{"formula": "EuGa3Nb12O35F", "sg": "P1", "xc": "r2SCAN", "remark": "the magnetic order is undecided", "largest site-resolved magnetic moment [μB]": 6.39, "spontaneous magnetization [T]": 0.13, "E(lowest non-FM order) − E(FM) [meV per magnetic atom]": 0.0}
{"formula": "chromium molybdate (Cr2Mo3O12)", "sg": "C2/c, No. 15", "xc": "r2SCAN+U", "largest site-resolved magnetic moment [μB]": 2.36, "spontaneous magnetization [T]": 0.00, "E(lowest non-FM order) − E(FM) [meV per magnetic atom]": -9}